With DFT-PBE, we obtain for W2CoNi (P4/mmm, No. 123) (remark: not the ground state) an electronic density of states near the Fermi level (within about 0.2 eV) of 1.184 states/eV per atom, a spin polarization near the Fermi level of 1.03 % and a largest local spin magnetic moment μ_spin of 0.501 μB.

With DFT-PBEsol, we obtain for Nb4AsP3 (C2, No. 5) (biaxial ε_∥ = +0.75%, (010) plane) a d_max from P to its first coordination shell of 2.565 Å and a strain perpendicular to the (010) plane of -0.682 %.

Calculations on ZrSi5N8 (Pm, No. 6) with PET-MAD-S 1.6 (machine-learned potential) yield an E_form of -1.22 eV/atom.

With TPSS, we obtain for WRh3 (P63/mmc) (+2% biaxial strain in the (0001) plane) an electronic density of states near the Fermi level (within about 0.2 eV) of 0.747 states/eV per atom.